Calculated properties

Task: estimate the DFT-r2SCAN result for tetragonal H2Zn (space group P42/mnm, #136).
Answer: energy of formation 0.17 eV per atom

Q: What does r2SCAN+U give for monoclinic Ag4Al2MnNiO8 (space group P2/m, #10)?
A: The energy of formation is -1.70 eV per atom.

Q: What does DFT-r2SCAN give for tetragonal AsSeSi2Zr2 (space group P4mm, #99)?
A: The energy of formation is -1.00 eV per atom.

Task: estimate the r2SCAN+U result for tetragonal CoNiO2 (space group P4/mmm, #123).
Answer: energy of formation -1.22 eV per atom

Q: What does r2SCAN+rVV10 give for monoclinic HgSSn (space group P21/m, #11)?
A: The energy of formation is -0.26 eV per atom.

Task: estimate the DFT-r2SCAN result for tetragonal MgSbSc (space group P4/nmm, #129).
Answer: energy of formation -0.64 eV per atom

Q: What does r2SCANh give for Hg2Ta2O7 (space group Fd-3m)?
A: The energy of formation is -2.16 eV per atom.

Q: What does r2SCAN+rVV10 give for monoclinic As3GeIrOs (space group Pm, #6)?
A: The energy of formation is -0.32 eV per atom.